Calculated properties

compound; symmetry; functional; result; observed
rhombohedral SrSiF₆; R3̄m; r2SCAN+rVV10; "density 4.17 g cm⁻³; energy relative to the most stable decomposition products -130 meV/atom; E_coh per atom 5.34 eV/atom"; -
rhombohedral InNd₂Te; R3̄m; r2SCAN+rVV10; "density 6.86 g cm⁻³; energy relative to the most stable decomposition products 85 meV/atom; DOS(E_F) 0.46 per eV per atom"; -
hexagonal OsV₃Ta₂; P6₃/mmc; r²SCAN; "density 12.91 g cm⁻³; energy relative to the most stable decomposition products 19 meV/atom; E_coh per atom 6.69 eV/atom; DOS(E_F) 0.73 per eV per atom"; -
tetragonal TiScAs; I4/mmm; r²SCAN; "density 5.19 g cm⁻³; energy relative to the most stable decomposition products 11 meV/atom; E_coh per atom 4.97 eV/atom; DOS(E_F) 0.55 per eV per atom"; -
rhombohedral AgY₄S₂; R3̄m; r²SCAN; "density 5.06 g cm⁻³; energy relative to the most stable decomposition products 98 meV/atom; E_coh per atom 4.92 eV/atom; DOS(E_F) 0.76 per eV per atom"; -
monoclinic Rh₄Ce₄Si₃; C2/c; r²SCAN; "density 8.05 g cm⁻³; energy relative to the most stable decomposition products -16 meV/atom; E_coh per atom 5.69 eV/atom; DOS(E_F) 0.87 per eV per atom"; -
Bi3MnNb12O36; P1; r²SCAN; "density 5.88 g cm⁻³; energy relative to the most stable decomposition products 36 meV/atom; E_coh per atom 6.26 eV/atom"; -
ilmenite-type MgGeO₃; -; r2SCAN+rVV10; "density 5.00 g cm⁻³; energy relative to the most stable decomposition products 0 meV/atom; E_coh per atom 5.29 eV/atom"; density = 4.97 g/cm³ (ilmenite)
monoclinic Ta₂NiZn₂O₈; C2/c; r2SCAN+U; "density 7.83 g cm⁻³; energy relative to the most stable decomposition products 9 meV/atom"; -
BaMn2O4; P21/m; r²SCAN; "density 5.33 g cm⁻³; energy relative to the most stable decomposition products 22 meV/atom; E_coh per atom 5.25 eV/atom"; -
trigonal Zr₂CH; P3m1; r²SCAN; "density 6.14 g cm⁻³; energy relative to the most stable decomposition products 24 meV/atom; E_coh per atom 6.15 eV/atom; DOS(E_F) 0.45 per eV per atom"; -
monoclinic Zr₂NiTe₄; Cm; r2SCAN+rVV10; "density 6.83 g cm⁻³; energy relative to the most stable decomposition products 27 meV/atom; E_coh per atom 4.70 eV/atom; DOS(E_F) 0.14 per eV per atom"; -
Hg7Cd24RuTe32; P-43m; r2SCAN+rVV10; "density 6.24 g cm⁻³; energy relative to the most stable decomposition products 49 meV/atom; E_coh per atom 2.32 eV/atom; DOS(E_F) 0.00 per eV per atom"; -
orthorhombic Ti₂CaBaO₆; Amm2; r2SCAN+rVV10; "density 4.93 g cm⁻³; energy relative to the most stable decomposition products 37 meV/atom; E_coh per atom 6.60 eV/atom"; -
cubic InAg₂Sc; Fm3̄m; r2SCAN+rVV10; "density 8.27 g cm⁻³; energy relative to the most stable decomposition products -36 meV/atom; E_coh per atom 3.65 eV/atom; DOS(E_F) 0.37 per eV per atom"; -
cubic Nb₃Sb₂Te₅; I4̄3m; r2SCAN+rVV10; "density 8.06 g cm⁻³; energy relative to the most stable decomposition products -22 meV/atom; E_coh per atom 4.34 eV/atom"; -
orthorhombic IrLa₃O₇; Cmcm; r²SCAN; "density 7.50 g cm⁻³; energy relative to the most stable decomposition products -3 meV/atom; E_coh per atom 6.39 eV/atom"; -
orthorhombic ordered Mg₀.₇₅Cd₀.₂₅S; Cmmm; r2SCAN+rVV10; "density 3.59 g cm⁻³; energy relative to the most stable decomposition products 30 meV/atom; E_coh per atom 3.82 eV/atom"; -
LiCu2Zn2; Cmcm; r²SCAN; "density 7.07 g cm⁻³; energy relative to the most stable decomposition products 18 meV/atom; E_coh per atom 2.59 eV/atom; DOS(E_F) 0.27 per eV per atom"; -
orthorhombic Co₆FeMn; Amm2; r2SCAN+rVV10; "density 8.57 g cm⁻³; energy relative to the most stable decomposition products 11 meV/atom; E_coh per atom 4.90 eV/atom; DOS(E_F) 0.69 per eV per atom"; -
Zr6FeTe2; P-62m; r²SCAN; "density 7.41 g cm⁻³; energy relative to the most stable decomposition products -6 meV/atom; E_coh per atom 5.36 eV/atom; DOS(E_F) 0.58 per eV per atom"; -
rhombohedral BiLu₃O₆; R3̄; r²SCAN; "density 9.34 g cm⁻³; energy relative to the most stable decomposition products 108 meV/atom; E_coh per atom 6.34 eV/atom"; -
orthorhombic Sc₃₂Sr₁₅BaO₆₄; Fmm2; r²SCAN; "density 4.59 g cm⁻³; energy relative to the most stable decomposition products 37 meV/atom; E_coh per atom 6.64 eV/atom"; -
tetragonal Co₅Mn₂SiB₂; P4/mbm; r²SCAN; "density 7.66 g cm⁻³; energy relative to the most stable decomposition products 14 meV/atom; E_coh per atom 5.07 eV/atom; DOS(E_F) 0.41 per eV per atom"; -